Computed values

ordered Ga0.75Al0.25As0.5Sb0.5 [R3m, rhombohedral], +2.25% isotropic strain within the (0001) plane
functional: PBE
strain energy: 9.042 meV atom⁻¹
average in-plane normal stress (+ tensile, − compressive): 2.363 GPa

TaTiN2 [P-6]
functional: PBEsol
DOS near E_F (about ±0.4 eV): 0.382 states/eV per atom

MgZnO2 [P3m1], P3m1 order with 17% unlike pairs
functional: PBE
V/N: 12 Å³/atom

rock-salt BaS [Fm-3m, cubic], under uniaxial strain of -1% in the [110] direction
functional: PBEsol
frequency of the lowest Γ-point optical mode (negative values denote imaginary frequencies): 145.4 cm⁻¹

VSi [F-43m]
functional: r2SCAN
magnetic moment per atom: 0.5 μB/atom

LiMnPO4 [I-4, tetragonal]
functional: HSE06
computed energy gap: 4.9 eV

Nb4CN3 [C2/m, monoclinic], C2/m-ordered
functional: PBE
calculated density: 8.165 g/cm^3
average nearest-neighbor distance ⟨d_NN⟩: 2.209 Å

Ge3Hf3N8 [P-6, hexagonal]
functional: TPSS
conduction-band effective mass: 0.32 mₑ

Hf4Ta3 [Imm2, orthorhombic], P = 3 GPa
functional: AM05
V/N: 19 Å³/atom

Ag2CuSn [Pmn21]
functional: PBE
V/N: 18 Å³/atom

Li2RhAlO4 [P-3m1]
functional: MACE-MPA-0 (machine-learned potential)
formation enthalpy: -1.9 eV/atom

CdZn2PAs [P4mm, tetragonal]
functional: PBEsol
computed energy gap: 0.0 eV